Task: estimate the r2SCAN result for a Zn atom (bonded to 4 O; 4.00 Å from the defect) at interstitial H (charge -1; as H on metal; nearest metals Ga at 1.6 Å, Zn at 2.3 Å, Zn at 2.5 Å, In at 3.1 Å and Ga at 3.1 Å) in InGaZnO4 quenched into the amorphous state at 270 K ps⁻¹ (remark: such values missed their lab check; a learned potential made the glass; usually not the lowest form at this charge).
Answer: quadrupole coupling C_Q of ⁶⁷Zn -19.2 MHz and field-gradient asymmetry η 0.64